First-principles data

- SrCaMg4 (F-43m): r²SCAN mean Bader charge on strontium atoms 1.18 e, mean Bader charge on calcium atoms 1.25 e, mean Bader charge on magnesium atoms -0.61 e
- Sc5CoNi2In2 (P4/mbm): r²SCAN EFG V_zz (Co) -0.72 ×10²¹ V/m², Co-site field-gradient asymmetry parameter 0.00, magnitude of C_Q(Co) 7.32 MHz, maximum cobalt nuclear quadrupole resonance (NQR) frequency 1.57 MHz, EFG V_zz (Ni) -3.66 ×10²¹ V/m², Ni-site field-gradient asymmetry parameter 0.77
- BaRhPtBi2 (P2_1/m): r²SCAN+rVV10 abs. cross section per particle volume (small sphere in water, 400–700 nm) 22 μm²/μm³, abs. cross section per particle volume (small sphere in water, 700–1350 nm) 6.1 μm²/μm³
- BaPb2O2Te (P21/m): r²SCAN+rVV10 46 component of the elastic stiffness tensor in Voigt notation -1.1 GPa